DFT results

We ran RPBE//rev-vdW-DF2 on the loss of one O atom from adsorbed MoO$_2$Cl$_2$ to the Mo(321) surface, leaving MoOCl$_2$* and O*, at an oxygen precoverage of 10.8 atoms per nm² (lateral cell area: 1.11 nm²) (remark: the layer rearranges into a higher form than its reference, and a lower one may exist; an adsorbed state may be short-lived; the barrier may be far too high, as the path may not begin at the reactant's lowest pose; the saddle has no imaginary mode on a rigid slab; an earlier saddle may be higher) and found that its E$_a$ from the adsorbed reactant is 0.47 eV.

When CHC* dissociation to C2* + H* on the RhAl(110) surface exposing both Al and Rh is calculated with optB88-vdW//rev-vdW-DF2 (remark: the same calculation in rev-vdW-DF2 missed its lab check), the E$_a$ from the adsorbed reactant is 1.26 eV.

When the reaction Ti(NH3)CpCl3* → Ti(NH3)CpCl2* + Cl* on N/Ti-terminated TiN(100) is calculated with r2SCAN+rVV10//rev-vdW-DF2 (remark: the same calculation in rev-vdW-DF2 missed its lab check), the E$_a$ from the adsorbed reactant is 0.55 eV.

When the reaction CO* → C* + O* on Al-terminated γ-TiAl(110) is calculated with RPBE//rev-vdW-DF2, the E$_a$ from the adsorbed reactant is 0.51 eV and the apparent activation barrier, referenced to the gas-phase reactant is -0.39 eV.

When the decomposition of chemisorbed or physisorbed SiICH2CHCH2 to surface-bound SiCH2CHCH2 and I on Co/Si-terminated CoSi(100) is calculated with r2SCAN+rVV10//rev-vdW-DF2 (remark: the same calculation in rev-vdW-DF2 missed its lab check; the slab's lower magnetic state isn't used), the E$_a$ from the adsorbed reactant is 0.37 eV.

When the reaction Ru(chd)(CO)3* → Ru(CO)3* + chd* on Ru(0001) precovered with 1.3 chd per nm² (1.59 nm² cell, chd: 1,3-cyclohexadiene) is calculated with optB88-vdW//rev-vdW-DF2 (remark: the same calculation in rev-vdW-DF2 missed its lab check on clean surfaces' barriers; the search may have missed a lower arrangement of the layer), the E$_a$ from the adsorbed reactant is 1.18 eV and the apparent activation barrier, referenced to the gas-phase reactant is -2.27 eV.

When loss of one H atom from adsorbed CH$_3$C(CH$_2$)C(CH$_2$)CH$_2$ to the surface, forming CH$_2$C(CH$_2$)C(CH$_2$)CH$_2$* and H*, on Al-terminated RuAl(100) is calculated with optB88-vdW//rev-vdW-DF2 (remark: the same calculation in rev-vdW-DF2 missed its lab check; the barrier may be too low, as DFT didn't follow the whole path), the E$_a$ from the adsorbed reactant is 0.94 eV.

When the reaction CF2O* → CFO* + F* on Rh(211) is calculated with rev-vdW-DF2 (remark: this method missed its lab check), the E$_a$ from the adsorbed reactant is 0.23 eV and the apparent activation barrier, referenced to the gas-phase reactant is -0.63 eV.

We ran optB88-vdW//rev-vdW-DF2 on the reaction ring-C6* → chain-C6* on Al/Ir-terminated IrAl(110) (chain-C6: a chain of bare carbon atoms, ring-C6: a ring of bare carbon atoms) (remark: the same calculation in rev-vdW-DF2 missed its lab check) and found that its E$_a$ from the adsorbed reactant is 0.58 eV.

We ran r2SCAN+rVV10//rev-vdW-DF2 on the reaction Ir(EtCp)(chd)* → Ir(EtCp)* + chd* on Ir(111) precovered with 1.2 (EtCp) per nm² (1.61 nm² cell, chd: 1,3-cyclohexadiene) (remark: the same calculation in rev-vdW-DF2 missed its lab check on clean surfaces' barriers) and found that its E$_a$ from the adsorbed reactant is 2.82 eV and its apparent activation barrier, referenced to the gas-phase reactant is 1.49 eV.

We ran optB88-vdW//rev-vdW-DF2 on CH$_3$CHCHC* → CH$_2$CHCHC* + H* on C49 TiSi$_2$(021) (Si-terminated, a < c < b setting) (remark: the same calculation in rev-vdW-DF2 missed its lab check) and found that its E$_a$ from the adsorbed reactant is 1.49 eV.

When dissociation of adsorbed SiClF$_2$ into adsorbed SiF$_2$ and an adsorbed Cl atom on Si-terminated IrSi(011) (axes b < a < c) is calculated with optB88-vdW//rev-vdW-DF2 (remark: the same calculation in rev-vdW-DF2 missed its lab check), the E$_a$ from the adsorbed reactant is 0.06 eV.

When AlClI* dissociation to AlI* + Cl* on the NiAl(110) surface exposing both Al and Ni is calculated with rev-vdW-DF2 (remark: this method missed its lab check), the E$_a$ from the adsorbed reactant is 0.49 eV.

When the reaction CH2CHCH2* → CH2CHCH* + H* on Si-terminated CoSi2(111) precovered with 16.1 Si per nm² (1.12 nm² cell) is calculated with rev-vdW-DF2 (remark: this method missed its lab check on clean surfaces' barriers), the E$_a$ from the adsorbed reactant is 1.50 eV and the E$_a$ of the reverse step, with the products adsorbed apart as the reference is 1.30 eV.

When Mo(CO)$_2$* → Mo(CO)* + CO* on the Si-terminated (10-11) surface of hexagonal MoSi$_2$ is calculated with rev-vdW-DF2 (remark: this method missed its lab check; the surface itself rearranges; only an estimate, as no saddle converged), the E$_a$ from the adsorbed reactant is 0.77 eV.

When CH$_3$CH* → CH$_3$* + CH* on Si-terminated TaSi$_2$(10-12) is calculated with rev-vdW-DF2 (remark: this method missed its lab check), the E$_a$ from the adsorbed reactant is 1.69 eV.